initially bare W(110), after adsorbing 14.2 O per nm², reaction 1/2 O2(g) → O(surface), 0.85 nm² cell; rev-vdW-DF2//r2SCAN+rVV10 (remark: r2SCAN+rVV10 missed its lab check); mean ΔE_rxn from zero up to this coverage -4.06 eV; avg. reaction energy, initial coverage 10.6 nm⁻², final coverage as stated -3.62 eV